Task: estimate the r²SCAN+rVV10 result for MgThTe3 in No. 63.
Answer: energy of formation -1.29 eV/atom

Task: estimate the r²SCAN+D4 result for ZrGe2TeF6 in No. 38.
Answer: energy of formation -2.55 eV/atom

Task: estimate the r2SCAN result for La2ReOs3 in No. 194.
Answer: energy of formation -0.03 eV/atom

Task: estimate the r2SCAN result for LiAlSn2As4 in No. 7.
Answer: energy of formation -0.35 eV/atom

Q: What does r²SCAN+rVV10 give for Ca3InS4 in No. 139?
A: The energy of formation is -1.99 eV/atom.

Q: What does r²SCAN+rVV10 give for ThOsC2 in No. 38?
A: The energy of formation is -0.19 eV/atom.

Q: What does r²SCAN+rVV10 give for K3MoOHS4 in No. 31?
A: The energy of formation is -1.28 eV/atom.

Q: What does r²SCAN+U give for Li3Ni4FeO8 in No. 139?
A: The energy of formation is -1.50 eV/atom.